Calculated properties

With r2SCAN+rVV10, we obtain for AgTi2Te4 (space group P2/m) an Ag 4d PDOS per atom integrated over occupied states of 9.9, an occupied Ag 4d band center relative to the Fermi level of -4.79 eV, a Ti 3d PDOS per atom integrated over occupied states of 2.8, an occupied Ti 3d band center relative to the Fermi level of -2.28 eV, a Te 5s PDOS per atom integrated over occupied states of 1.8 and an occupied Te 5s band center relative to the Fermi level of -11.57 eV.

With DFT-r2SCAN, we obtain for La2NiGe2 (space group C2/m) a La 5d PDOS per atom integrated over occupied states of 2.1, an occupied La 5d band center relative to the Fermi level of -2.25 eV, a La 4f PDOS per atom integrated over occupied states of 0.2, an occupied La 4f band center relative to the Fermi level of -1.53 eV, a Ni 3d PDOS per atom integrated over occupied states of 8.9 and an occupied Ni 3d band center relative to the Fermi level of -1.83 eV.

With DFT-r2SCAN, we obtain for Ta₄Nb₂Ge₃C₃ (space group C2/c, No. 15) a Ta 5d PDOS per atom integrated over occupied states of 3.9, an occupied Ta 5d band center relative to the Fermi level of -3.72 eV, a Nb 4d PDOS per atom integrated over occupied states of 4.2, an occupied Nb 4d band center relative to the Fermi level of -3.47 eV, a Ge 4s PDOS per atom integrated over occupied states of 1.4 and an occupied Ge 4s band center relative to the Fermi level of -9.21 eV.

With DFT-r2SCAN, we obtain for NpCu₂Ge₂ (space group I4/mmm, No. 139) a Np 6d PDOS per atom integrated over occupied states of 2.5, an occupied Np 6d band center relative to the Fermi level of -3.21 eV, a Np 5f PDOS per atom integrated over occupied states of 4.1, an occupied Np 5f band center relative to the Fermi level of -0.99 eV, a Cu 3d PDOS per atom integrated over occupied states of 9.7 and an occupied Cu 3d band center relative to the Fermi level of -3.57 eV.